Computed values

MACE-MPA-0 (machine-learned potential) predicts that CaPbC2O6 (R-3) (remark: without LO-TO splitting) has a highest-frequency Γ mode without LO–TO splitting of 1392 cm-1.